## Ni-Cu-Be compound NiCuBe6 [P-6m2, no. 187], (0001) surface plane, spin-unpolarized
GGA-PBE results
surface energy γ: 1.93 J/m^2